{"compound": "tetragonal Ta2Se", "space_group": "#129", "system": "neutral vacant Ta site (8-fold site), 24-atom cell", "method": "r2SCAN+D3(BJ)", "near-Fermi-level density of states (DOS, window half-width ≈ 0.4 eV) [states/eV per atom]": 0.439}
{"compound": "cubic NiVSi", "space_group": "#216", "system": "neutral vacant Ni site, 24-atom cell", "method": "PBE", "remark": "doubtful", "near-Fermi-level density of states (DOS, window half-width ≈ 0.4 eV) [states/eV per atom]": 0.661}
{"compound": "ZrTiPb2", "space_group": "Pmma", "system": "W substituting for Ti, 12.5% W", "method": "LDA", "near-Fermi-level density of states (DOS, window half-width ≈ 0.4 eV) [states/eV per atom]": 0.710}
{"compound": "CaHgAs", "space_group": "P-62m", "method": "PBE", "near-Fermi-level density of states (DOS, window half-width ≈ 0.4 eV) [states/eV per atom]": 0.379}
{"compound": "rhombohedral SnSi3CGe3", "space_group": "#160", "system": "neutral Si-on-C antisite, 32-atom cell", "method": "PBEsol", "near-Fermi-level density of states (DOS, window half-width ≈ 0.4 eV) [states/eV per atom]": 0.051}
{"compound": "monoclinic Ta2Zr3C5", "space_group": "#12", "system": "substitutional Ti on the Zr site (site 2 of 2), 1 in 9", "method": "r2SCAN+SOC", "remark": "doubtful", "near-Fermi-level density of states (DOS, window half-width ≈ 0.4 eV) [states/eV per atom]": 0.260}
{"compound": "tetragonal Mo5Ta", "space_group": "#123", "method": "optB88-vdW", "near-Fermi-level density of states (DOS, window half-width ≈ 0.4 eV) [states/eV per atom]": 0.567}
{"compound": "HfTiTe4", "space_group": "P-3m1", "system": "neutral H interstitial, 24-atom cell", "method": "PBE+D3(BJ)", "near-Fermi-level density of states (DOS, window half-width ≈ 0.4 eV) [states/eV per atom]": 0.411}
{"compound": "rhombohedral PdRuSi4", "space_group": "#166", "method": "PBEsol", "near-Fermi-level density of states (DOS, window half-width ≈ 0.4 eV) [states/eV per atom]": 0.355}
{"compound": "monoclinic MoWTaS6", "space_group": "#8", "system": "neutral vacant S site (site 4 of 6), 27-atom cell", "method": "r²SCAN", "remark": "doubtful", "near-Fermi-level density of states (DOS, window half-width ≈ 0.4 eV) [states/eV per atom]": 0.308}
{"compound": "ZrTi4N5", "space_group": "I4/m", "system": "V substituting for Ti, 1 in 16", "method": "PBEsol", "near-Fermi-level density of states (DOS, window half-width ≈ 0.4 eV) [states/eV per atom]": 0.426}
{"compound": "rhombohedral B5N3As2", "space_group": "#160", "method": "GFN1-xTB (tight binding)", "near-Fermi-level density of states (DOS, window half-width ≈ 0.4 eV) [states/eV per atom]": 0.028}
{"compound": "monoclinic ordered Sb2SeS0.5Te1.5", "space_group": "#8", "method": "rSCAN", "near-Fermi-level density of states (DOS, window half-width ≈ 0.4 eV) [states/eV per atom]": 0.277}
{"compound": "trigonal Sn2NbS6", "space_group": "#164", "system": "substitutional In on the Sn site, 25% In", "method": "PBE", "near-Fermi-level density of states (DOS, window half-width ≈ 0.4 eV) [states/eV per atom]": 0.375}
{"compound": "rhombohedral ordered IrSi0.25Ge0.75", "space_group": "#146", "system": "substitutional Al on the Si site, 1 in 4", "method": "r²SCAN", "remark": "doubtful: the average over energy may be far from the value at the Fermi level itself, and can even change the other way", "near-Fermi-level density of states (DOS, window half-width ≈ 0.4 eV) [states/eV per atom]": 0.234}
{"compound": "rhombohedral NbHfCN", "space_group": "#160", "system": "substitutional Zr on the Hf site, 14.3% Zr", "method": "r2SCAN+D3(BJ)-ATM", "near-Fermi-level density of states (DOS, window half-width ≈ 0.4 eV) [states/eV per atom]": 0.307}